{"formula": "K2AgCuTe2", "sg": "P-6m2", "xc": "AM05", "c13 [GPa]": 11.74, "c33 [GPa]": 30.03, "c44 [GPa]": 13.25, "Poisson's ratio νH in the Hill approximation": 0.253, "polycrystalline longitudinal sound velocity [km s⁻¹]": 3.464, "S-wave velocity of the polycrystalline material [km s⁻¹]": 1.993}
{"formula": "Pb3GeO8", "sg": "P2", "case": "(001) in-plane biaxial strain of -3%", "xc": "GGA-PBEsol", "volume per atom [Å3/atom]": 12.2}